4H-SiC, Ir at the Si position, 4H polytype, charge -1, spin 1, on the hexagonal site of Si, about Cs symmetry, nucleus: C with 3 Si at 1.84 Å and 1 Ir at 2.08 Å, 2.08 Å from the atom with the most spin / r²SCAN on HSE06 geometries (remark: the ground state is unsure; in a test radical the isotropic part was over 25% off the all-electron value) / isotropic ¹³C hyperfine coupling constant: 18.1 MHz / b(¹³C) (where A∥ = a + 2b): 5.66 MHz
lanthanum-doped ZrO₂, monoclinic P21/c polymorph, 12.5% cation-site substitution, 3.12% of O sites vacant as compensation, coherent with the (001) plane of the polar phase at 0% biaxial strain, in its own most stable orientation, one SQS supercell (Zr₂₈La₄O₆₂) / PBEsol (remark: not checked against measurements; the polar phase is strongly distorted) / energy relative to the polar orthorhombic Pca2_1 film: -0.5 meV per formula unit
WH₃(O)F + AlH₃ → WH₄(O) + AlH₂F (gas-phase ligand exchange) / PBE0-D3(BJ)//ωB97X-D3(BJ) (remark: not checked against measurements) / molar reaction enthalpy ΔrH at T = 298 K: 12.1 kJ mol⁻¹
Ta(110) at a terrace loading of 4.9 Cl/nm², etch step *TaCl2 + *Cl → TaCl3(g) (the Ta is an adatom, and takes Cl from the terrace), 1.23 nm^2 surface supercell / RPBE//r²SCAN+rVV10 (remark: not checked against measurements; the product is barely a minimum) / energy of reaction to the adsorbed products, desorption energy not included: 0.63 eV / desorption energy (E_des) of the gas-phase product: 2.50 eV
polar orthorhombic HfO₂ (Pca2₁, no. 29), Ta at the Hf position neighboring Si at the Hf position, charge -2, spin 1/2, about C1 symmetry, nucleus: Ta with 7 O at 1.99 to 2.34 Å, part of the defect and with the most spin / DD-PBE0 on HSE06 geometries (remark: transition-metal guests' couplings missed their lab check; the electron may be partly the host's own; the orbital term is left out, and may be large; the isotropic part lacks core polarization) / ¹⁸¹Ta anisotropic hyperfine parameter b (A∥ = a + 2b): -75.9 MHz
reaction Ru(chd)(CO)3* → Ru(chd)(CO)2* + CO* on Ru(10-15) precovered with 5.9 O per nm², 1.69 nm² cell, chd: 1,3-cyclohexadiene / r²SCAN+rVV10//rev-vdW-DF2 (remark: the same calculation in rev-vdW-DF2 missed its lab check on clean surfaces' barriers; a ligand is bound by another atom than usual; the layer rearranges into a higher form than its reference, and a lower one may exist; an adsorbed state may be short-lived; the search may have missed a lower arrangement of the layer) / transition-state energy relative to the adsorbed reactant: 0.09 eV
amorphous Ga-Zn oxide (Ga:Zn = 2:1), O atom (bonded to 3 Ga; 3.48 Å from the defect) at an O vacancy (charge +2; the missing O was bonded to 2 Ga and 1 Zn; nearest metals Ga at 2.0 Å, Ga at 2.3 Å, Zn at 2.5 Å, Ga at 3.1 Å and Ga at 3.4 Å) / r2SCAN (remark: not checked against measurements; a learned potential made the glass; includes a lasting rearrangement of the glass; without the cell's charged background, about 0.2 eV higher per unit of positive charge; with the core hole its sign may differ) / initial-state ΔBE(O 1s) vs. the O mean in the defect-free film: 0.87 eV / initial-state chemical shift of the O 1s XPS binding energy from the same atom's defect-free value: -0.04 eV
free-standing single-layer hexagonal BN, recoil ejection of B from the surface, kick 50° from the outward normal at a random open azimuth to the outermost B, which has 3 B-N bonds to the surface, 4.06 nm² cell at 0 K / PBEsol on r²SCAN geometries (remark: not checked against measurements) / neutral B removal energy at frozen geometry: 17.41 eV
hydrogen interstitial (H_i) in a-In-W-Zn-O with In:W:Zn = 3:1:2 / HSE06 (remark: a learned potential made the glass; not checked against measurements) / standard deviation among sites of the energy of the hydroxyl form with two neighbouring trapped electrons minus that of the hydride form in the -1 charge state: 0.41 eV
SiGe (F-43m) with V on 3.12% of the Ge sites (7.3×10²⁰ cm⁻³), ordered alloy, periodic array of neutral dopants, at the undoped r2SCAN lattice, no spin-orbit coupling / TASK on r²SCAN geometries (remark: the same calculation in HSE06 missed its lab check) / calculated bandgap shift of the undoped host with the same number of holes and a uniform compensating background: 0.018 eV / optical mass of the pristine host at the same hole density with compensating jellium: 0.294 m_e / unscreened plasmon energy of the undoped host at matched hole density in a homogeneous neutralizing background: 1.85 eV
bare zinc-blende ZnS(110), C atom (bonded to H and 2 C) of intact adsorbed acetylacetone (enol), surface coverage 0.82 nm⁻² / PBEsol ΔSCF on r²SCAN+rVV10 geometries (remark: its lab check passed, but had no case like this; less sure, as electrons probably drifted into a level that the hole pulls down) / binding energy Eb of the carbon 1s level with respect to the vacuum level of the surface without adsorbates (calibrated to one measured line): 290.56 eV
single antimony adatom at an A-type step, with its square microfacet, on Ir(111) / transition-state theory on RPBE with r²SCAN+rVV10's prefactor (remark: the same calculation in r2SCAN+rVV10 missed its lab check on barriers) / edge-diffusion jump rate per path along the base of the step at 25 °C: 10 s⁻¹ / edge-diffusion jump rate per path along the base of the step at 100 °C: 2100 s⁻¹ / edge-diffusion jump rate per path along the base of the step at 250 °C: 880000 s⁻¹ / edge-diffusion jump rate per path along the base of the step at 400 °C: 2.5e+07 s⁻¹